Formula & Functional & Segregation energy ΔE$_{seg}$ vs. bulk [eV] \\
\hline
S-doped a-Ti$_{0.62}$(Si,Ge)0.38/Si$_{0.5}$Ge$_{0.5}$ contact (sample 3, dopant on Ge site 3 in plane 2, next to 2 Ti, 3 Ge and 1 Si) & PET-MAD (a learned potential, unrelaxed) & -1.73 \\